Simulation summary

r²SCAN+rVV10//rev-vdW-DF2 gives the elementary step SiCl2SiCl3* → SiCl3* + SiCl2* on CoSi2(110) with mixed Co/Si termination (remark: not checked against measurements) a Δ_rE for separately adsorbed species of -0.51 eV. ωB97M-V//r²SCAN+rVV10 predicts that the reaction HfCl4 → HfCl3* + Cl* at a full inhibitor layer of hexanethiol (bound by HexSH + OH* → C6H13S* + H2O; 4.2 per nm²), less one molecule per cell, on amorphous HfO2 surface bearing 6.7 OH groups per nm² (1.19 nm² supercell) (remark: not checked against measurements; one patch of a glass that a learned potential made) has a reaction energy before product desorption, relative to the separated reactants of -1.54 eV. r²SCAN+rVV10//rev-vdW-DF2 predicts that CH3C(CH)N* → CH3C(C)N* + H* on the Al-terminated Al3Ta(110) surface (remark: not checked against measurements) has a Δ_rE for separately adsorbed species of 0.50 eV. HSE06-D3(BJ)//r²SCAN+rVV10 predicts that the ligand transfer F* + Hacac → acac* + HF, which hands acac to a top Al atom (originally bonded to 3 O and 3 F) on F-terminated α-Al2O3(0001) (15.3 F/nm²) (1.37 nm² surface cell) (remark: not checked against measurements; a surface atom is also pulled from its site; the product has a lower form) has a net reaction energy including product desorption, relative to the separated reactants of 2.45 eV and a ΔE_des of the gaseous product of 0.79 eV. r²SCAN+rVV10//rev-vdW-DF2 gives the surface reaction Zn(C2H5)(ads) + H(ads) → Zn(ads) + C2H6(ads) on Cu(111) (remark: this method puts whole depositions too far uphill) a Δ_rE for separately adsorbed species of -0.13 eV. r²SCAN+rVV10 predicts that the reaction MoO2Cl2 → MoOCl2* + O* on Ru(0001), with a full layer of H in fcc hollows (1.01 nm² cell) (remark: not checked against measurements) has an adsorbed-product state energy with respect to the isolated reactants (with annealing of the surface) of 0.27 eV. rev-vdW-DF2 on r²SCAN+rVV10 geometries predicts that the reaction Si-O + NH3 → Si-NH2 + H-O of one molecule with one Si-O bond in amorphous Si36O75H6 cell representing SiO2 with one OH per six silicon atoms (one typical bond, r = 1.61 Å, θ(Si–O–Si) = 134°, nearest neighbors of attacked Si: 4 O, of leaving O: 2 Si) (remark: the same calculation in r2SCAN+rVV10 missed its lab check on reaction energies; the glass is a bond-switching model) has a ΔE_rxn (vs. free molecule + empty glass, negative = favourable) of 0.93 eV. rev-vdW-DF2 predicts that the decomposition of surface-bound BH2OH to surface-bound BHOH and hydrogen adatom on W(110) (remark: not checked against measurements) has a Δ_rE for separately adsorbed species of -0.10 eV. r²SCAN+rVV10 gives the reaction Br* + H* → HBr(g) (recombinative desorption) at neighbouring atoms of two dimers in one row (Ge-Br and Ge-H) on otherwise H-terminated Ge(001)-(2×1) (2.56 nm² surface cell) (remark: not checked against measurements) a reaction energy to the separated products of 2.55 eV. rev-vdW-DF2//r²SCAN+rVV10 predicts that the reaction O-H* + MoO2Cl2 → O-MoO2Cl* + HCl at a full inhibitor layer of 1,3-dimethylimidazol-2-ylidene (bound by IMe + H* → C5H9N2*; 0.7 per nm²) on amorphous SiO2 surface bearing 4.1 OH groups per nm² (1.45 nm² supercell) (remark: not checked against measurements; includes a rearrangement of the surface; one patch of a glass that a learned potential made; the slab has a lower form) has an energy of the separated products relative to the separated reactants of 0.03 eV. optB88-vdW//rev-vdW-DF2 predicts that the reaction SiBr3N(CH3)2* → SiBr2N(CH3)2* + Br* on Si-terminated NbSi2(10-12) (remark: not checked against measurements) has a Δ_rE for separately adsorbed species of -1.60 eV. r²SCAN+rVV10//rev-vdW-DF2 gives the surface reaction MoHO2F* + H* ⟶ MoO2F* + H2* on the Mo(110) slab (remark: this method puts whole depositions too far uphill) a Δ_rE for separately adsorbed species of 0.92 eV.